Simulation summary

ωB97M-V/SMD//B3LYP-D4 with 12 explicit outer waters run on aqueous [AuCl(OH)]⁻, linear, singlet finished: total intrinsic atomic orbital charge on the outer waters = -0.23 e
ωB97M-V/SMD//B3LYP-D4 with 12 explicit outer waters run on [VOCl₂(OH)₂]²⁻ in aqueous solution, trigonal bipyramidal, doublet finished: total intrinsic atomic orbital charge on the outer waters = -0.47 e
ωB97M-V/SMD//B3LYP-D4 with 12 explicit outer waters run on aqueous [Pd(SO₄)(H₂O)₃] complex, square planar, singlet, ligand bound by 1 sulfuryl O; ligand, in any protonation state: sulfate finished: total intrinsic atomic orbital charge on the outer waters = 0.21 e
ωB97M-V/SMD//B3LYP-D4 with 12 explicit outer waters run on [Fe(C₆H₅N₃)(OH)(H₂O)₄]²⁺ in aqueous solution, octahedral, sextet, ligand bound by 1 ring N, protonated at ring N; ligand, in any protonation state: benzotriazole (remark: a structure keeps a stray imaginary mode) finished: total intrinsic atomic orbital charge on the outer waters = 0.62 e
ωB97M-V/SMD//B3LYP-D4 with 12 explicit outer waters run on aqueous [Au(S2O3)2]³⁻, linear, singlet, ligand bound by 2 S; ligand, in any protonation state: thiosulfate finished: total intrinsic atomic orbital charge on the outer waters = -0.62 e
ωB97M-V/SMD//B3LYP-D4 with 12 explicit outer waters run on aqueous-phase [GeF(OH)₄]−, trigonal bipyramidal, singlet finished: total intrinsic atomic orbital charge on the outer waters = -0.23 e
ωB97M-V/SMD//B3LYP-D4 with 12 explicit outer waters run on aqueous [SbF(OH)3]⁻, seesaw, singlet finished: total intrinsic atomic orbital charge on the outer waters = -0.36 e
ωB97M-V/SMD//B3LYP-D4 with 12 explicit outer waters run on aqueous [Ni(C₄H₂O₄)(H₂O)₅] complex, octahedral, triplet, ligand bound by 1 carboxyl O; ligand, in any protonation state: maleate finished: total intrinsic atomic orbital charge on the outer waters = -0.03 e
ωB97M-V/SMD//B3LYP-D4 with 12 explicit outer waters run on aqueous-phase [Si(C₂H₂O₃)(OH)₃]−, trigonal bipyramidal, singlet, ligand bound by 1 alcohol O and 1 carboxyl O; ligand, in any protonation state: glycolate finished: total intrinsic atomic orbital charge on the outer waters = -0.19 e
ωB97M-V/SMD//B3LYP-D4 with 12 explicit outer waters run on [Fe(C₃H₁₁N₂)(OH)(H₂O)₄]3+ in water, octahedral, sextet, ligand bound by 1 amine N, protonated at amine N; ligand, in any protonation state: 1,3-diaminopropane finished: total intrinsic atomic orbital charge on the outer waters = 0.66 e
ωB97M-V/SMD//B3LYP-D4 with 12 explicit outer waters run on aqueous [WO₂(C₃H₃O₄)₂(H₂O)] complex, octahedral, singlet, ligand bound by 3 carboxyl O, protonated at carboxyl O ×2; ligand, in any protonation state: malonate (remark: a species often fell apart among outer waters) finished: total intrinsic atomic orbital charge on the outer waters = 0.14 e
ωB97M-V/SMD//B3LYP-D4 with 12 explicit outer waters run on aqueous [Ta(C₂H₂O₃)(OH)₃(H₂O)] complex, octahedral, singlet, ligand bound by 1 alcohol O and 1 carboxyl O; ligand, in any protonation state: glycolate finished: total intrinsic atomic orbital charge on the outer waters = 0.17 e
ωB97M-V/SMD//B3LYP-D4 with 12 explicit outer waters run on [Cd(H₃SiO₄)(H₂O)₅]⁺ in aqueous solution, octahedral, singlet, ligand bound by 1 O, protonated at O ×3; ligand, in any protonation state: silicate finished: total intrinsic atomic orbital charge on the outer waters = 0.36 e
ωB97M-V/SMD//B3LYP-D4 with 12 explicit outer waters run on [Mn(C₃H₄N₂)(OH)(H₂O)₄]⁺ in aqueous solution, octahedral, sextet, ligand bound by 1 ring N, protonated at ring N; ligand, in any protonation state: imidazole finished: total intrinsic atomic orbital charge on the outer waters = 0.09 e
ωB97M-V/SMD//B3LYP-D4 with 12 explicit outer waters run on [Ba(C₂H₃O₂)(H₂O)₇]⁺ in aqueous solution, dodecahedral, singlet, ligand bound by 1 carboxyl O; ligand, in any protonation state: acetate finished: total intrinsic atomic orbital charge on the outer waters = 0.16 e
ωB97M-V/SMD//B3LYP-D4 with 12 explicit outer waters run on aqueous [Cr(NH3)6]³⁺, octahedral, quartet finished: total intrinsic atomic orbital charge on the outer waters = 0.34 e